Relaxed structures from a DFT study of Ta on Hf's site near the interface of amorphous HfO2 on amorphous SiO2

They can include metastable forms and reference structures, such as a clean host or a free molecule. Learned potentials proposed many of the starting structures, and made any amorphous part.

A periodic cell (Hf39O150Si35Ta, charge -1), relaxed in r2SCAN:
225
Lattice="11 0 0 0 11 0 0 0 24.3671" pbc="T T T"
O 7.017 3.693 0.009
Si 8.062 2.464 0.206
Hf 7.726 7.334 0.313
O 0.645 8.97 0.38
O 1.119 3.554 0.595
O 4.175 9.769 0.669
O 7.167 1.329 1.001
O 9.323 2.925 1.135
Hf 4.077 7.635 1.07
Hf 10.474 4.776 1.222
O 2.108 0.313 1.347
O 5.995 7.658 1.395
Hf 0.169 10.613 1.429
O 4.288 1.235 1.518
O 8.825 8.679 1.46
O 8.572 5.912 1.633
Hf 7.515 10.27 1.637
O 9.278 0.211 1.928
Hf 2.42 2.372 1.982
O 0.571 5.996 2.331
O 2.899 8.856 2.512
O 4.276 3.437 2.615
O 3.31 6.499 2.557
O 0.338 1.488 2.79
Hf 5.773 2.032 2.796
O 5.844 10.883 2.78
O 0.157 9.108 2.937
Hf 3.734 10.585 2.856
O 7.44 3.085 3.021
Hf 9.352 1.974 3.094
O 9.822 4.193 3.262
O 1.651 3.597 3.398
Hf 7.875 5.035 3.385
Hf 9.334 8.278 3.416
Hf 1.608 7.648 3.476
O 7.568 9.281 3.46
O 2.801 1.185 3.73
Hf 3.996 5.099 3.799
O 5.97 5.516 3.77
O 8.196 0.68 4.227
Hf 0.388 4.968 4.415
O 8.264 6.757 4.474
O 10.785 7.023 4.452
O 5.531 1.518 4.736
O 4.367 9.957 4.716
O 2.156 5.942 4.759
Hf 6.408 10.23 4.81
Hf 1.272 1.964 4.883
O 10.091 2.368 5.08
O 2.068 8.639 5.199
O 9.497 9.104 5.299
O 0.328 0.195 5.422
O 3.935 3.83 5.404
O 7.663 4.453 5.53
O 6.063 8.269 5.488
O 4.433 6.323 5.614
Hf 6.499 6.329 5.782
Hf 9.247 0.248 5.923
O 1.297 3.795 5.855
O 10.195 5.259 6.132
Hf 3.996 8.391 6.14
Hf 9.782 7.273 6.264
Hf 4.492 2.133 6.374
O 2.489 1.557 6.533
Hf 9.111 3.541 6.574
O 7.317 10.595 6.568
Hf 2.763 5.084 6.681
Hf 0.968 9.826 6.721
O 8.443 1.721 7.061
O 8.017 6.828 7.146
O 0.408 7.902 7.253
O 2.828 9.677 7.397
O 4.928 0.418 7.45
O 3.175 6.953 7.55
O 5.974 2.769 7.63
O 9.925 10.196 7.562
O 5.07 8.664 7.886
O 0.015 2.943 8.021
O 3.443 3.554 7.968
O 1.286 5.427 8.099
O 5.827 5.679 8.059
Hf 6.835 0.863 8.163
O 0.992 0.225 8.342
Hf 1.796 2.033 8.456
O 8.796 4.123 8.494
Hf 1.672 7.36 8.859
Hf 7.792 5.926 8.972
Hf 4.04 10.266 8.968
Hf 10.847 4.525 9.24
Hf 5.12 3.906 9.257
O 9.777 6.369 9.322
Hf 4.889 7.287 9.318
O 3.349 1.179 9.5
O 6.136 10.357 9.541
Hf 10.274 10.612 9.498
O 8.469 1.001 9.556
O 3.199 8.438 9.708
O 0.455 8.861 9.695
O 6.923 7.472 9.834
O 3.814 5.693 9.942
O 5.979 2.087 10.064
O 6.885 4.511 10.192
O 1.433 3.479 10.266
Hf 8.02 2.779 10.491
O 9.073 9.184 10.535
O 1.089 6.228 10.57
O 0.076 0.911 10.738
O 9.867 3.592 10.883
Hf 10.399 7.601 10.931
Hf 7.096 9.274 10.933
O 4.032 3.551 11.032
O 5.151 8.26 11.297
O 3.931 10.512 11.283
Hf 4.268 1.583 11.394
Hf 2.604 4.969 11.442
Hf 0.322 2.493 11.81
O 9.029 6.553 12.005
O 7.343 10.776 12.147
Si 4.212 9.224 12.215
O 2.429 1.809 12.332
O 7.946 2.301 12.368
O 0.3 8.062 12.597
O 5.502 1.504 12.925
O 1.019 4.241 12.941
Si 7.065 1.098 13.017
O 3.481 5.822 13.012
O 7.283 8.146 12.988
O 2.972 8.596 13.052
Si 8.417 7.021 13.396
O 5.221 9.684 13.438
O 0.32 1.729 13.671
Si 1.872 1.343 13.811
O 2.081 10.786 14.022
Si 0.057 7.656 14.126
Si 6.184 8.611 14.148
O 7.716 5.839 14.24
O 9.653 4.124 14.323
Si 0.248 4.564 14.368
Si 4.328 5.986 14.367
O 5.369 7.252 14.415
O 9.456 7.799 14.383
Si 2.375 9.275 14.415
O 7.575 0.829 14.535
O 0.436 6.15 14.51
O 5.085 4.563 14.609
O 2.759 2.132 14.893
O 1.023 8.611 14.994
Si 8.415 4.731 15.199
O 7.079 9.313 15.304
O 3.453 9.24 15.626
O 3.477 6.245 15.747
Si 7.698 10.786 15.739
O 7.235 3.762 15.786
O 0.777 3.97 15.776
Si 5.611 3.867 15.979
O 4.927 2.42 16.277
Si 3.375 1.96 16.374
O 9.216 10.812 16.354
O 9.12 5.463 16.457
O 0.287 1.532 16.665
O 6.749 0.27 16.949
O 3.061 0.471 16.906
Si 0.908 3 17.053
Si 3.341 9.9 17.099
O 5.095 4.806 17.22
Si 4.211 6.179 17.198
Si 10.101 0.696 17.401
O 2.5 2.911 17.357
O 5.287 7.363 17.463
O 4.712 9.864 17.896
Si 8.896 5.748 18.024
O 2.305 9.008 17.975
O 9.183 1.838 18.134
Si 6.186 10.38 18.152
O 7.523 6.484 18.295
O 0.172 3.478 18.43
O 3.107 6.435 18.355
O 7.081 9.048 18.395
O 10.104 6.666 18.551
Si 6.428 7.578 18.593
O 10.795 10.78 18.561
O 8.734 4.349 18.8
Si 9.699 3.096 19.028
Si 2.556 7.809 19.056
O 6.165 0.254 19.485
O 1.23 7.38 19.821
Si 10.639 7.292 19.938
O 8.799 0.043 20.081
O 5.918 7.387 20.122
Si 10.26 10.392 20.053
O 3.562 8.425 20.175
O 10.116 8.799 20.199
Si 7.319 0.334 20.593
O 9.631 2.808 20.634
O 7.201 1.852 21.083
O 10.163 6.333 21.15
Si 4.666 7.694 21.102
O 0.176 0.021 21.241
O 3.967 6.354 21.642
Si 8.372 2.789 21.667
O 7.105 10.188 21.689
O 7.705 4.236 21.901
O 5.115 8.622 22.372
O 0.971 2.261 22.509
Si 0.725 0.634 22.643
O 5.103 4.239 22.66
O 2.458 4.471 22.737
Si 10.292 6.633 22.749
Si 6.069 9.858 22.85
Si 3.872 5.288 22.855
O 0.827 7.231 22.853
O 2.24 10.989 22.917
O 5.16 0.206 23.059
O 8.709 2.121 23.119
Si 6.63 4.606 23.069
O 9.145 7.602 23.272
O 6.754 6.143 23.425
Si 1.827 3.208 23.5
O 10.294 5.31 23.705
O 10.85 0.37 23.948
Si 1.66 8.081 23.936
Ta 3.627 0.354 24.168
O 3.041 2.317 24.155
O 6.951 9.476 24.157
O 3.971 6.035 24.265

A periodic cell (Hf39O150Si35Ta, charge -2, net moment 1 μB), relaxed in r2SCAN:
225
Lattice="11 0 0 0 11 0 0 0 24.3671" pbc="T T T"
O 7.1 3.784 0.003
Si 8.077 2.484 0.154
Hf 7.761 7.453 0.196
O 1.225 3.416 0.539
O 0.681 8.992 0.475
O 7.155 1.349 0.908
O 9.37 2.927 1.06
Hf 4.144 7.652 1.108
Hf 10.606 4.792 1.175
O 4.651 9.826 1.15
O 6.055 7.474 1.392
O 8.806 8.745 1.446
O 2.104 0.177 1.494
O 8.682 5.924 1.489
Hf 0.105 10.61 1.523
O 4.264 1.213 1.616
Hf 7.396 10.305 1.586
O 9.184 0.219 1.996
Hf 2.426 2.264 1.973
O 0.628 5.957 2.381
O 4.209 3.462 2.586
O 3.3 6.503 2.564
O 2.944 8.854 2.569
O 0.306 1.458 2.798
Hf 5.734 2.095 2.819
O 5.932 0.035 2.943
O 7.458 3.098 2.95
O 0.133 9.121 2.995
Hf 3.778 10.593 2.983
Hf 9.328 1.99 3.09
O 9.803 4.224 3.22
Hf 7.883 5.079 3.177
O 1.605 3.557 3.389
Hf 9.289 8.311 3.398
O 7.51 9.283 3.418
Hf 1.617 7.662 3.484
O 5.963 5.469 3.716
O 2.794 1.206 3.807
Hf 3.977 5.101 3.779
O 8.223 0.701 4.319
Hf 0.376 4.965 4.395
O 8.237 6.733 4.353
O 10.766 7.041 4.449
O 5.533 1.675 4.783
O 2.143 5.959 4.771
O 4.441 10.014 4.831
Hf 1.267 1.995 4.898
Hf 6.489 10.242 4.854
O 10.095 2.42 5.073
O 2.1 8.664 5.213
O 9.413 9.104 5.302
O 3.918 3.867 5.423
O 0.33 0.212 5.457
O 7.629 4.451 5.488
O 6.109 8.27 5.488
O 4.457 6.347 5.594
Hf 6.527 6.308 5.671
O 1.3 3.821 5.865
Hf 9.274 0.279 5.975
O 10.187 5.272 6.122
Hf 4.044 8.397 6.154
Hf 9.802 7.294 6.257
Hf 4.495 2.182 6.406
Hf 9.061 3.582 6.523
O 2.49 1.58 6.559
O 7.349 10.609 6.644
Hf 2.758 5.109 6.673
Hf 1.007 9.841 6.735
O 8.466 1.751 7.098
O 8.019 6.792 7.095
O 0.425 7.916 7.255
O 2.858 9.693 7.414
O 4.945 0.459 7.488
O 3.192 6.967 7.558
O 9.955 10.17 7.583
O 5.991 2.807 7.668
O 5.096 8.684 7.904
O 0.035 2.936 8.042
O 3.449 3.584 7.989
O 1.28 5.448 8.107
O 5.805 5.686 8.116
Hf 6.853 0.892 8.187
O 1.011 0.226 8.374
Hf 1.807 2.046 8.459
O 8.809 4.155 8.464
Hf 7.784 5.931 8.942
Hf 1.688 7.371 8.872
Hf 4.06 10.289 8.977
Hf 10.835 4.529 9.222
Hf 5.124 3.933 9.272
O 9.763 6.384 9.336
Hf 4.904 7.3 9.325
O 3.357 1.196 9.518
Hf 10.29 10.607 9.513
O 8.475 1.012 9.593
O 6.154 10.374 9.567
O 3.213 8.455 9.721
O 0.46 8.857 9.72
O 6.946 7.49 9.835
O 3.798 5.724 9.958
O 5.98 2.103 10.101
O 6.911 4.519 10.205
O 1.428 3.492 10.273
Hf 8.008 2.779 10.537
O 1.081 6.239 10.574
O 9.084 9.196 10.565
O 0.073 0.9 10.772
O 9.858 3.599 10.883
Hf 10.391 7.593 10.941
Hf 7.106 9.287 10.948
O 4.029 3.572 11.047
O 5.172 8.268 11.311
O 3.947 10.527 11.287
Hf 4.264 1.604 11.397
Hf 2.59 4.982 11.431
Hf 0.316 2.506 11.8
O 9.021 6.571 12.049
Si 4.219 9.235 12.211
O 7.338 10.777 12.195
O 2.416 1.81 12.327
O 7.926 2.301 12.417
O 0.305 8.031 12.614
O 5.477 1.51 12.948
O 1.013 4.254 12.931
O 3.476 5.833 12.996
O 7.285 8.172 13.04
O 2.961 8.611 13.023
Si 7.036 1.098 13.058
Si 8.417 7.046 13.439
O 5.207 9.693 13.452
O 0.307 1.758 13.674
Si 1.853 1.348 13.8
O 2.02 10.784 14.009
Si 0.059 7.636 14.143
Si 6.162 8.625 14.178
O 9.629 4.112 14.269
Si 0.226 4.543 14.35
O 7.723 5.87 14.3
Si 4.319 5.986 14.347
O 5.351 7.256 14.412
O 9.466 7.819 14.421
Si 2.359 9.278 14.385
O 0.411 6.126 14.54
O 7.487 0.841 14.6
O 5.09 4.568 14.591
O 2.755 2.127 14.878
O 1.039 8.585 15
Si 8.427 4.715 15.196
O 7.019 9.332 15.364
O 3.454 9.264 15.578
O 0.743 3.899 15.738
O 3.44 6.223 15.708
O 7.229 3.768 15.789
Si 7.648 10.8 15.804
Si 5.603 3.875 15.966
O 4.917 2.427 16.266
Si 3.363 1.972 16.362
O 9.188 10.832 16.357
O 9.218 5.357 16.453
O 0.268 1.485 16.756
O 3.048 0.486 16.889
Si 0.878 2.982 17.049
O 6.784 0.271 17.083
Si 3.338 9.915 17.051
O 5.065 4.807 17.202
Si 4.171 6.175 17.16
O 2.475 2.915 17.344
O 5.244 7.368 17.384
Si 10.032 0.688 17.457
O 4.71 9.859 17.823
O 2.308 9.032 17.929
Si 8.904 5.728 17.989
O 7.548 6.538 18.038
O 9.14 1.85 18.187
Si 6.14 10.37 18.245
O 3.056 6.434 18.3
O 0.127 3.528 18.387
Si 6.397 7.511 18.518
O 6.992 9.018 18.513
O 10.1 6.603 18.594
O 10.584 10.737 18.653
O 8.665 4.364 18.81
Si 9.676 3.137 19.029
Si 2.57 7.833 19.006
O 5.96 0.233 19.578
O 1.214 7.505 19.749
Si 10.649 7.282 19.95
O 5.876 7.078 19.983
O 3.638 8.373 20.097
Si 9.984 10.322 20.113
O 9.963 8.722 20.214
O 8.478 10.854 20.187
O 9.712 2.896 20.638
Si 7.101 0.524 20.672
O 7.251 2.119 20.75
Si 4.737 7.61 21.028
O 10.368 6.326 21.218
O 10.824 0.005 21.316
Si 8.385 2.902 21.587
O 3.952 6.354 21.671
O 7.772 4.353 21.898
O 5.43 8.622 22.064
O 6.692 10.957 22.089
O 1.001 2.091 22.46
O 0.911 7.811 22.594
Si 0.505 0.546 22.677
O 2.575 4.269 22.73
O 5.16 4.286 22.703
Si 10.554 6.863 22.757
Si 3.87 5.274 22.885
O 1.826 10.498 22.885
O 8.629 2.146 23.012
Si 5.754 9.975 22.984
Si 6.684 4.689 23.067
O 9.267 7.658 23.244
O 6.776 6.237 23.353
Si 1.938 2.978 23.458
Si 1.581 8.924 23.544
O 10.788 5.619 23.782
O 3.141 8.74 23.915
O 10.712 0.415 24.049
O 3.024 1.909 24.033
O 6.935 9.43 24.099
O 3.844 6.061 24.275
Ta 3.659 10.927 24.301

A periodic cell (Hf39O150Si35Ta, charge -1), relaxed in r2SCAN:
225
Lattice="11 0 0 0 11 0 0 0 24.3671" pbc="T T T"
O 7.125 3.828 0.022
Ta 3.616 10.952 0.006
Si 8.054 2.487 0.155
Hf 7.827 7.469 0.18
O 1.371 3.272 0.511
O 0.599 8.945 0.472
O 7.076 1.361 0.865
O 9.357 2.914 1.067
Hf 4.207 7.66 1.133
Hf 10.59 4.774 1.186
O 4.769 9.893 1.168
O 2.005 0.169 1.3
O 6.115 7.479 1.407
O 8.827 8.809 1.423
O 8.743 5.936 1.502
Hf 10.983 10.585 1.473
O 4.156 1.191 1.597
Hf 7.316 10.304 1.562
O 9.093 0.255 1.978
Hf 2.304 2.221 2.071
O 0.648 5.91 2.382
O 4.135 3.441 2.604
O 3.337 6.531 2.569
O 2.971 8.889 2.555
O 0.27 1.419 2.74
Hf 5.7 2.133 2.822
O 5.926 0.087 2.986
O 7.442 3.081 2.955
O 0.123 9.133 2.988
Hf 9.307 1.98 3.11
Hf 3.819 10.575 3.069
O 9.791 4.203 3.239
Hf 7.887 5.075 3.191
O 1.536 3.5 3.434
Hf 9.274 8.316 3.386
O 7.468 9.26 3.371
Hf 1.624 7.683 3.482
O 5.961 5.434 3.721
O 2.694 1.091 3.817
Hf 3.978 5.105 3.797
O 8.222 0.675 4.345
O 8.235 6.727 4.346
Hf 0.362 4.981 4.408
O 10.768 7.062 4.434
O 5.463 1.761 4.764
O 2.142 5.96 4.753
O 4.489 10.02 4.873
Hf 6.542 10.202 4.872
Hf 1.24 1.989 4.987
O 10.097 2.392 5.096
O 2.131 8.671 5.19
O 9.35 9.107 5.28
O 3.866 3.864 5.42
O 0.318 0.191 5.467
O 7.65 4.444 5.478
O 6.126 8.243 5.496
O 4.464 6.33 5.603
Hf 6.533 6.279 5.704
O 1.27 3.844 5.884
Hf 9.272 0.278 6.005
O 10.173 5.295 6.115
Hf 4.063 8.378 6.178
Hf 9.797 7.312 6.255
Hf 4.482 2.207 6.443
Hf 9.077 3.583 6.549
O 2.472 1.596 6.595
Hf 2.743 5.11 6.689
Hf 1.022 9.837 6.747
O 7.348 10.607 6.669
O 8.46 1.758 7.111
O 8.028 6.796 7.099
O 0.437 7.916 7.236
O 2.874 9.694 7.411
O 4.945 0.476 7.496
O 3.189 6.972 7.556
O 9.95 10.138 7.587
O 5.993 2.829 7.672
O 5.108 8.686 7.91
O 0.026 2.953 8.035
O 3.446 3.595 7.996
O 1.274 5.46 8.113
O 5.822 5.701 8.104
Hf 6.846 0.907 8.21
O 1.002 0.22 8.348
Hf 1.779 2.039 8.527
O 8.808 4.167 8.473
Hf 1.689 7.379 8.881
Hf 7.793 5.948 8.957
Hf 4.071 10.293 8.986
Hf 10.835 4.544 9.233
Hf 5.128 3.948 9.284
O 9.773 6.397 9.337
Hf 4.914 7.307 9.341
O 3.358 1.196 9.522
Hf 10.288 10.617 9.511
O 8.485 1.022 9.603
O 6.155 10.383 9.574
O 3.219 8.458 9.719
O 0.464 8.866 9.712
O 6.956 7.507 9.838
O 3.812 5.726 9.957
O 5.984 2.112 10.096
O 6.91 4.537 10.211
O 1.43 3.506 10.271
Hf 8.008 2.794 10.545
O 1.088 6.248 10.578
O 9.095 9.215 10.581
O 0.138 0.956 10.682
O 9.859 3.609 10.887
O 4.029 3.575 11.047
Hf 10.397 7.606 10.951
Hf 7.115 9.299 10.964
O 5.177 8.274 11.307
O 3.949 10.53 11.283
Hf 4.262 1.608 11.409
Hf 2.596 4.99 11.439
Hf 0.317 2.516 11.806
O 9.023 6.581 12.042
Si 4.222 9.238 12.209
O 7.348 10.8 12.19
O 2.414 1.816 12.325
O 7.927 2.321 12.421
O 0.315 8.032 12.619
O 5.48 1.522 12.948
O 1.016 4.251 12.933
O 3.482 5.843 12.991
O 7.294 8.183 13.036
O 2.968 8.608 13.017
Si 7.04 1.114 13.061
Si 8.422 7.051 13.438
O 5.217 9.701 13.439
O 0.299 1.736 13.657
Si 1.851 1.343 13.797
O 2.029 10.78 13.994
Si 0.068 7.636 14.15
Si 6.166 8.632 14.174
O 9.63 4.12 14.26
O 7.725 5.875 14.296
Si 4.326 5.994 14.344
Si 0.227 4.544 14.355
O 5.357 7.263 14.404
O 9.474 7.819 14.419
Si 2.368 9.276 14.381
O 0.423 6.125 14.543
O 7.491 0.853 14.597
O 5.092 4.575 14.583
O 2.742 2.132 14.873
O 1.051 8.585 15.002
Si 8.427 4.718 15.192
O 7.021 9.338 15.358
O 3.473 9.27 15.563
O 0.73 3.883 15.738
O 3.442 6.233 15.7
O 7.228 3.771 15.782
Si 7.65 10.806 15.795
Si 5.603 3.88 15.96
O 4.914 2.433 16.252
O 9.189 10.832 16.342
Si 3.361 1.979 16.354
O 9.217 5.354 16.453
O 0.272 1.468 16.774
O 3.055 0.49 16.875
Si 3.346 9.921 17.036
O 6.785 0.281 17.071
Si 0.875 2.971 17.054
O 5.061 4.811 17.195
Si 4.167 6.178 17.155
O 2.473 2.915 17.342
O 5.24 7.369 17.387
Si 10.028 0.67 17.457
O 4.711 9.861 17.82
O 2.303 9.04 17.899
Si 8.897 5.712 17.99
O 7.546 6.531 18.04
O 9.142 1.826 18.204
Si 6.144 10.376 18.228
O 3.042 6.438 18.287
O 0.121 3.52 18.389
Si 6.404 7.52 18.507
O 7.002 9.026 18.495
O 10.092 6.58 18.611
O 10.542 10.685 18.643
O 8.655 4.345 18.806
Si 9.674 3.123 19.031
Si 2.555 7.844 18.976
O 5.969 0.24 19.561
O 1.199 7.545 19.733
O 5.89 7.109 19.985
Si 10.648 7.272 19.952
O 3.625 8.379 20.07
Si 9.966 10.292 20.114
O 9.928 8.691 20.248
O 8.472 10.846 20.257
O 9.711 2.889 20.644
Si 7.084 0.537 20.673
O 7.241 2.13 20.754
Si 4.712 7.605 20.992
O 10.434 6.304 21.229
O 10.864 10.977 21.277
Si 8.382 2.907 21.587
O 3.94 6.337 21.625
O 7.79 4.367 21.903
O 5.342 8.613 22.082
O 6.605 10.985 22.081
O 1.027 2.052 22.473
O 1.022 7.739 22.636
Si 0.484 0.524 22.657
O 2.626 4.248 22.74
O 5.188 4.327 22.733
Si 10.639 6.809 22.768
Si 3.885 5.297 22.87
O 1.807 10.482 22.928
O 8.604 2.15 23.015
Si 5.733 9.949 22.963
Si 6.716 4.722 23.074
O 6.818 6.274 23.346
O 9.363 7.618 23.275
Si 2.065 2.891 23.404
Si 1.552 8.921 23.585
O 3.241 1.781 23.728
O 10.847 5.553 23.787
O 10.625 0.363 23.986
O 3.111 8.895 24.083
O 6.933 9.414 24.052
O 3.848 6.158 24.226

A periodic cell (Hf39O150Si35Ta, charge -3, net moment 2 μB), relaxed in r2SCAN:
225
Lattice="11 0 0 0 11 0 0 0 24.3671" pbc="T T T"
O 7.163 3.953 0.05
Ta 3.767 10.854 0.043
Si 8.046 2.535 0.169
O 0.639 8.987 0.486
O 1.236 3.423 0.552
O 7.087 1.425 0.899
O 9.389 2.939 0.987
O 8.876 5.991 1.118
Hf 10.664 4.83 1.163
Hf 4.314 7.566 1.211
O 6.297 6.844 1.447
O 5.024 9.576 1.415
O 8.761 8.75 1.457
Hf 0.056 10.62 1.546
O 2.063 0.146 1.556
Hf 7.328 10.33 1.591
O 4.307 1.09 1.659
O 9.141 0.286 1.967
Hf 2.422 2.197 1.956
Hf 7.413 5.328 2.412
O 0.626 6.041 2.411
O 4.164 3.393 2.47
O 3.346 6.487 2.584
O 2.91 8.806 2.555
O 0.307 1.527 2.808
Hf 5.754 2.137 2.842
O 7.409 3.268 2.817
O 6.024 0.131 3.044
O 9.796 4.317 3.028
O 0.059 9.091 3.023
Hf 3.768 10.531 2.968
Hf 9.344 2.154 3.051
O 1.732 3.637 3.411
Hf 9.231 8.233 3.409
O 7.509 9.305 3.423
Hf 1.569 7.647 3.486
Hf 3.721 4.925 3.738
O 5.765 5.253 3.662
O 2.809 1.204 3.835
O 8.005 6.554 3.903
O 8.368 0.856 4.353
Hf 0.211 4.917 4.427
O 10.63 7.004 4.545
O 5.572 1.779 4.82
O 2.033 5.952 4.782
O 4.425 10.012 4.834
Hf 1.286 2.045 4.902
O 10.199 2.799 4.95
Hf 6.444 10.19 4.869
O 2.07 8.679 5.215
O 9.304 9.007 5.335
Hf 6.501 6.198 5.385
O 6.061 8.23 5.399
O 0.287 0.29 5.519
O 3.88 3.853 5.458
O 4.416 6.311 5.583
O 1.305 3.841 5.906
O 7.396 4.434 5.907
Hf 9.251 0.112 5.968
Hf 4.059 8.354 6.149
O 10.114 5.282 6.228
Hf 4.506 2.188 6.415
Hf 9.848 7.306 6.442
Hf 8.998 3.561 6.548
O 2.499 1.586 6.575
O 7.338 10.545 6.647
Hf 2.742 5.142 6.677
Hf 1.086 9.858 6.735
O 7.933 6.826 6.976
O 8.553 1.668 7.064
O 0.531 7.945 7.33
O 2.943 9.786 7.334
O 4.993 0.458 7.452
O 3.179 7.006 7.58
O 10.006 10.077 7.609
O 6.025 2.752 7.719
O 5.113 8.669 7.894
O 3.455 3.613 8.012
O 0.034 2.922 8.087
O 1.274 5.45 8.127
Hf 6.906 0.858 8.17
O 5.631 5.654 8.303
O 1.058 0.213 8.436
Hf 1.815 2.078 8.454
O 8.795 4.12 8.513
Hf 7.691 5.914 8.804
Hf 4.078 10.348 8.941
Hf 1.741 7.319 9.005
Hf 10.803 4.552 9.214
O 9.677 6.442 9.184
Hf 5.157 3.844 9.253
Hf 4.854 7.333 9.334
O 3.404 1.263 9.517
O 6.173 10.368 9.534
Hf 10.344 10.563 9.537
O 8.487 1.011 9.581
O 3.2 8.61 9.685
O 6.928 7.461 9.816
O 0.463 8.808 9.81
O 3.41 6.041 10.045
O 5.993 2.081 10.168
O 6.921 4.493 10.185
O 1.416 3.474 10.292
Hf 8.031 2.787 10.518
O 9.055 9.189 10.546
O 0.854 6.12 10.592
O 0.03 0.864 10.848
O 9.857 3.625 10.904
Hf 10.289 7.53 10.907
Hf 7.089 9.276 10.92
O 4.032 3.675 11.009
O 5.153 8.3 11.308
O 3.992 10.604 11.306
Hf 4.273 1.668 11.416
Hf 2.505 4.988 11.461
Hf 0.291 2.508 11.802
O 8.946 6.531 12.054
Si 4.216 9.287 12.2
O 7.291 10.762 12.183
O 2.417 1.872 12.34
O 7.963 2.276 12.406
O 0.269 7.945 12.57
Si 7.043 1.098 13.042
O 5.491 1.554 12.969
O 0.973 4.263 12.963
O 3.426 5.827 13.037
O 7.251 8.165 13.047
O 2.93 8.659 12.968
Si 8.377 7.036 13.445
O 5.181 9.703 13.474
O 0.304 1.781 13.695
Si 1.852 1.391 13.805
O 2.037 10.828 14.007
Si 0.037 7.62 14.111
Si 6.137 8.629 14.184
O 9.604 4.116 14.294
O 7.695 5.878 14.343
Si 2.337 9.305 14.342
Si 0.201 4.546 14.381
Si 4.292 5.987 14.365
O 5.319 7.263 14.427
O 9.446 7.817 14.4
O 7.508 0.823 14.585
O 5.08 4.577 14.613
O 0.387 6.13 14.591
O 2.754 2.17 14.886
O 1.007 8.614 14.933
Si 8.409 4.719 15.222
O 7.01 9.329 15.368
O 3.431 9.256 15.536
O 3.426 6.217 15.738
O 7.218 3.766 15.816
O 0.717 3.895 15.77
Si 7.668 10.791 15.793
Si 5.594 3.877 15.983
O 4.918 2.425 16.28
Si 3.361 1.982 16.363
O 9.21 10.814 16.351
O 9.211 5.348 16.478
O 0.278 1.468 16.777
O 3.052 0.486 16.86
Si 3.361 9.919 17.003
O 6.834 0.274 17.089
Si 0.875 2.969 17.071
O 5.053 4.798 17.227
Si 4.162 6.167 17.183
O 2.474 2.91 17.36
O 5.238 7.356 17.41
Si 10.036 0.671 17.467
O 4.752 9.87 17.74
O 2.347 9.043 17.896
Si 8.905 5.718 18.013
O 7.539 6.51 18.061
O 9.139 1.841 18.18
Si 6.168 10.361 18.229
O 3.043 6.431 18.318
O 0.133 3.502 18.419
Si 6.399 7.499 18.536
O 7.005 9.001 18.508
O 10.097 6.612 18.598
O 10.576 10.729 18.676
O 8.684 4.355 18.841
Si 9.677 3.11 19.047
Si 2.59 7.86 18.988
O 5.976 0.197 19.575
O 1.209 7.61 19.703
Si 10.667 7.311 19.933
O 5.888 7.075 20.005
O 3.665 8.381 20.073
O 9.932 8.718 20.231
Si 10.003 10.324 20.155
O 8.506 10.884 20.249
Si 7.089 0.505 20.697
O 7.209 2.109 20.746
O 9.692 2.84 20.65
Si 4.734 7.611 21.036
O 10.519 6.322 21.191
O 10.901 10.967 21.334
Si 8.351 2.88 21.584
O 3.941 6.35 21.662
O 7.805 4.359 21.876
O 5.391 8.63 22.074
O 6.672 10.922 22.099
O 1.104 2.045 22.472
O 1.136 7.775 22.628
Si 0.599 0.502 22.706
O 5.23 4.34 22.707
Si 10.777 6.837 22.727
O 2.644 4.243 22.765
Si 3.906 5.282 22.893
O 1.896 10.441 22.943
O 8.525 2.146 23.018
Si 6.746 4.789 23.035
Si 5.726 9.966 23.032
O 9.5 7.712 23.149
O 6.87 6.356 23.185
Si 1.989 2.957 23.504
O 10.978 5.593 23.715
Si 1.666 8.907 23.653
O 10.754 0.415 24.05
O 3.203 8.727 24.148
O 6.973 9.361 24.071
O 3.037 1.916 24.165
O 3.925 6.086 24.274
Hf 7.979 7.535 24.358
